Computed values

Si–O bond scission in aqueous SiF₃-OSiH₃, a molecular model of SiO₂, by H2O with the aid of NH₃, microsolvated by 3 extra waters, 1 mol/L etchant, associative route
functional: ωB97M-V/C-PCM//B3LYP-D4
remark: this method missed its lab check; the change with temperature is unreliable
log10 of the reaction rate per bond in 1/s from the Eyring equation at 80 °C with 1 M etchant: 2.3

Si-Si scission by F⁻(aq) (Si model cluster: SiH₂(OH)-SiF₃), microsolvated by 3 extra waters, 1 mol/L etchant, associative route
functional: LC-ωPBE-D3(BJ)/SMD//B3LYP-D4
remark: this method missed its lab check; the change with temperature is unreliable
log10 of the reaction rate per bond in 1/s from the Eyring equation at 80 °C with 1 M etchant: 5.8

H₃O⁺-mediated Si–C bond hydrolysis in SiF₃–CH₃ (low-k SiCOH cluster model) in aqueous solution, no further explicit waters, etchant at 1 mol/L, direct path with no adduct
functional: DLPNO-CCSD(T)/CBS//B3LYP-D4 plus ωB97M-V/SMD solvation
remark: this method missed its lab check; the change with temperature is unreliable; with so few waters the separated reactants lie too high, so the etchant seems too reactive
log10 of the reaction rate per bond in 1/s from the Eyring equation at 80 °C with 1 M etchant: -17.7
log10 of the reaction rate per bond in 1/s from the Eyring equation at 160 °C with 1 M etchant: -13.1

Si(SiH₃)₃-H + H₂O₂ reaction (aqueous Si-H oxidation, cluster model of Si), reactants plus 3 explicit H2O, etchant conc. 1 M, multistep oxidative route
functional: LC-ωPBE-D3(BJ)/SMD//B3LYP-D4
remark: this method missed its lab check; the change with temperature is unreliable
log10 of the reaction rate per bond in 1/s from the Eyring equation at 80 °C with 1 M etchant: -14.2

the aqueous cleavage of the In-Sb bond of In(OH)2(H2O)-SbH2 (a cluster model of InSb) by acid hydrolysis with H3O⁺, 3 further explicit waters, etchant at 1 mol/L, hydrolysis
functional: LC-ωPBE-D3(BJ)/SMD//B3LYP-D4
remark: this method missed its lab check; the change with temperature is unreliable; the metal has fewer neighbors than in many solids, so may react far more easily than its film; the metal may hold too few waters; ωB97M-V's barriers on metals are below measured ones
log10 of the reaction rate per bond in 1/s from the Eyring equation at 80 °C with 1 M etchant: -2.6
log10 of the reaction rate per bond in 1/s from the Eyring equation at 160 °C with 1 M etchant: 0.0

HF-induced rupture of the Si–Si bond in the model silicon cluster Si(SiH₃)F₂-SiH₃ in water with HCl present, 3 more waters included explicitly, 1 mol dm⁻³ etchant with its components already associated, proceeds associatively
functional: LC-ωPBE-D3(BJ)/SMD//B3LYP-D4
remark: this method missed its lab check; the change with temperature is unreliable
common logarithm of the transition-state theory (TST) rate per bond per second with 1 molar pre-associated etchant at 80 °C: -6.8

the aqueous cleavage of the Sn-O bond of Sn(OH)3-OSn(OH)3 (a cluster model of SnO2) by OH⁻, 4 further explicit waters, etchant at 1 mol/L, hydrolysis
functional: LC-ωPBE-D3(BJ)/SMD//B3LYP-D4
remark: this method missed its lab check; the change with temperature is unreliable; the metal has fewer neighbors than in many solids, so may react far more easily than its film; the metal may hold too few waters; ωB97M-V's barriers on metals are below measured ones; forms with a further bridge, which can be much lower, were left out
log10 of the reaction rate per bond in 1/s from the Eyring equation at 80 °C with 1 M etchant: 6.2

Si–C bond cleavage by HF in the low-k organosilicate cluster model SiF₃-CH₃ in aqueous solution, microsolvated by 2 extra waters, 1 mol/L etchant, associative route
functional: PBE0-D3(BJ)/SMD//B3LYP-D4
remark: this method missed its lab check; the change with temperature is unreliable
log10 of the reaction rate per bond in 1/s from the Eyring equation at 80 °C with 1 M etchant: -9.4

aqueous cleavage of the Ge-H bond of GeH(GeH3)2-H (a cluster model of germanium) by water (helped by F⁻), explicit solvation by 3 extra waters, 1 molar etchant, direct channel, not via an adduct
functional: PBE0-D3(BJ)/SMD//B3LYP-D4
remark: this method missed its lab check; the change with temperature is unreliable; ωB97M-V's barriers for Ge and SiGe are far above those from measured etch rates
log10 of the reaction rate per bond in 1/s from the Eyring equation at 80 °C with 1 M etchant: -11.0

aqueous oxidation of the Si-H bond of Si(OSiH3)(SiH3)2-H (a cluster model of silicon's native oxide) by H2O2, reactants plus 3 explicit H2O, etchant conc. 1 M, multistep oxidative route
functional: PBE0-D3(BJ)/SMD//B3LYP-D4
remark: this method missed its lab check; the change with temperature is unreliable
log10 of the reaction rate per bond in 1/s from the Eyring equation at 80 °C with 1 M etchant: -5.0

neutral Si–N bond hydrolysis in Si(CH₃)(OH)₂–NHSiH₃ (SiCN cluster model) in water, extra explicit H2O: 3, medium: pure water, mechanism: associative
functional: r2SCAN-D4/SMD//B3LYP-D4
remark: this method missed its lab check; the change with temperature is unreliable; ωB97M-V's Si-N barriers are far below those from measured etch rates
log10(k_Eyring/s⁻¹) per bond at 80 °C in pure water: -1.1
log10(k_Eyring/s⁻¹) per bond at 160 °C in pure water: -0.3

the aqueous cleavage of the Si-Br bond of SiH3-Br by HF, 3 further explicit waters, etchant at 1 mol/L, associative path
functional: DLPNO-CCSD(T)/CBS//B3LYP-D4 plus ωB97M-V/SMD solvation
remark: this method missed its lab check; the change with temperature is unreliable
log10 of the reaction rate per bond in 1/s from the Eyring equation at 80 °C with 1 M etchant: 6.9

NH₃-mediated Si–O bond cleavage of Si(OH)₃-OH in water, microsolvated by 3 extra waters, 1 mol/L etchant, associative route
functional: PBE0-D3(BJ)/SMD//B3LYP-D4
remark: this method missed its lab check; the change with temperature is unreliable
log10 of the reaction rate per bond in 1/s from the Eyring equation at 80 °C with 1 M etchant: -4.3

oxidation of the Si-Si bond in the silicon cluster model Si(SiH₃)F₂-SiH₃ by aqueous H₂O₂/HF, 3 extra waters included explicitly, relative to the preassociated etchant at 1 M, multistep oxidation path
functional: ωB97M-V/C-PCM//B3LYP-D4
remark: this method missed its lab check; the change with temperature is unreliable
common logarithm of the transition-state theory (TST) rate per bond per second with 1 molar pre-associated etchant at 80 °C: -0.5

Si–Si bond cleavage by water in the Si cluster model Si(OH)F₂-SiH₃ in the aqueous phase, extra explicit H2O: 3, medium: pure water, mechanism: associative
functional: r2SCAN-D4/SMD//B3LYP-D4
remark: this method missed its lab check; the change with temperature is unreliable
log10(k_Eyring/s⁻¹) per bond at 80 °C in pure water: -1.0
log10(k_Eyring/s⁻¹) per bond at 160 °C in pure water: 0.0

reaction Ge(GeH₃)₂(OH)-GeH₃ + HF₂⁻ (Ge-Ge cleavage, aqueous, Ge cluster model), explicit solvation by 3 extra waters, 1 molar etchant, direct channel, not via an adduct
functional: r2SCAN-D4/SMD//B3LYP-D4
remark: this method missed its lab check; the change with temperature is unreliable; ωB97M-V's barriers for Ge and SiGe are far above those from measured etch rates
log10 of the reaction rate per bond in 1/s from the Eyring equation at 80 °C with 1 M etchant: -5.9